Computed values

Crystal	Symmetry	Case	Method	Remark	Result
cubic Cu16Rh4TiTa3	P-43m, cubic	at a pressure of 8 GPa	r2SCAN meta-GGA	-	density of states within about 0.4 eV of the Fermi energy 0.434 states/eV per atom
tetragonal Zn2Ca2Sr3Ba5	I4mm, tetragonal	I4mm atomic arrangement with 53% mixed pairs	r2SCAN meta-GGA	-	density of states within about 0.4 eV of the Fermi energy 1.237 states/eV per atom; configurational energy (Imm2 ordering taken as zero) 8.824 meV/atom
monoclinic Cu4Ge2SeSTe4	Cm, monoclinic	-	HSE06 hybrid DFT	-	density of states within about 0.4 eV of the Fermi energy 0.161 states/eV per atom
BaSrNi2Rh4In8	P2/m	-	HISS+SOC	-	density of states within about 0.4 eV of the Fermi energy 0.401 states/eV per atom
MnFePtCo	Imm2	-3.6% uniaxial strain along [100]	r2SCAN meta-GGA	-	density of states within about 0.4 eV of the Fermi energy 0.922 states/eV per atom; largest local spin magnetic moment μ_spin 3.362 μB
trigonal MoW2NbTe8	P3m1, trigonal	-	HSE06 hybrid DFT	-	density of states within about 0.4 eV of the Fermi energy 0.238 states/eV per atom
orthorhombic Zn3Ni2Ba	Cmcm, orthorhombic	shear strain of +1.12% between the [001] and [010] directions	r2SCAN meta-GGA	-	density of states within about 0.4 eV of the Fermi energy 0.549 states/eV per atom; E_strained − E_unstrained 0.322 meV/atom; tangential stress 0.526 GPa
trigonal CrNb3Ti2N6	P3m1, trigonal	lattice parameters set to Hf2Nb3CrN6 values	r2SCAN meta-GGA	-	density of states within about 0.4 eV of the Fermi energy 0.437 states/eV per atom; spin polarization P close to the Fermi level 4.60 %; largest local spin magnetic moment μ_spin 2.620 μB
triclinic C10H12Cl2AgN4O2	P-1, triclinic	at a pressure of 6 GPa	optB86b-vdW	doubtful: the average over energy may be far from the value at the Fermi level itself, and can even change the other way	density of states within about 0.4 eV of the Fermi energy 0.086 states/eV per atom
trigonal Nb3Si5C8	P3m1, trigonal	at a pressure of 9 GPa	AM05	-	density of states within about 0.4 eV of the Fermi energy 0.348 states/eV per atom
orthorhombic Nb3SnPb2O9	Cmmm, orthorhombic	shear strain of +3.38% between the [100] and [001] directions	LDA (VWN)	-	density of states within about 0.4 eV of the Fermi energy 0.363 states/eV per atom
trigonal Cu7CdS5Se3	P3m1, trigonal	-	DFT (PBEsol)	-	density of states within about 0.4 eV of the Fermi energy 0.716 states/eV per atom
C3Te2	Cmce	at 8 GPa	optPBE-vdW	-	density of states within about 0.4 eV of the Fermi energy 0.405 states/eV per atom
monoclinic CuVTe2	P21/m, monoclinic	↑↑ spin arrangement	r2SCAN meta-GGA	-	density of states within about 0.4 eV of the Fermi energy 0.284 states/eV per atom; spin polarization P close to the Fermi level 81.70 %; largest local spin magnetic moment μ_spin 2.056 μB
Sc3As4	I-43d	-	HSEsol	-	density of states within about 0.4 eV of the Fermi energy 0.513 states/eV per atom
rhombohedral Fe7Nb6	R-3m, rhombohedral	at a pressure of 8 GPa	DFT (PBEsol)	-	density of states within about 0.4 eV of the Fermi energy 1.195 states/eV per atom; spin polarization P close to the Fermi level -7.51 %; largest local spin magnetic moment μ_spin 1.068 μB
orthorhombic CoGe2 (cobalt digermanide)	Cmce, orthorhombic	under biaxial strain of +4.5% in the (100) plane	optPBE-vdW	-	density of states within about 0.4 eV of the Fermi energy 0.535 states/eV per atom
monoclinic W2Al2O7	C2/m, monoclinic	at a pressure of 10 GPa	OFR2	-	density of states within about 0.4 eV of the Fermi energy 0.083 states/eV per atom
orthorhombic NiVSi	Pnma, orthorhombic	under biaxial strain of -3% in the (010) plane	rMS-RPBEl	-	density of states within about 0.4 eV of the Fermi energy 0.765 states/eV per atom
trigonal Sn3NbSe7Te	P3m1, trigonal	-	rev-vdW-DF2	-	density of states within about 0.4 eV of the Fermi energy 0.569 states/eV per atom
rhombohedral V3ZrO6	R-3, rhombohedral	lattice parameters set to ZrNb3O6 values	DFT (PBEsol)	doubtful: the run may have ended in a false, metastable or unconverged electronic or spin state	density of states within about 0.4 eV of the Fermi energy 0.729 states/eV per atom; spin polarization P close to the Fermi level 79.90 %; largest local spin magnetic moment μ_spin 1.784 μB
trigonal IrGe4	P3121, trigonal	+2% strain along the [11-20] axis, no transverse cell relaxation	r2SCAN+SOC	-	density of states within about 0.4 eV of the Fermi energy 0.205 states/eV per atom
AgBi2F8	C2/m	at 20 GPa	DFT-LDA	doubtful: the average over energy may be far from the value at the Fermi level itself, and can even change the other way	density of states within about 0.4 eV of the Fermi energy 0.314 states/eV per atom
hexagonal Sn3Ni2Au	P63/mmc, hexagonal	-	r2SCAN meta-GGA	-	density of states within about 0.4 eV of the Fermi energy 0.421 states/eV per atom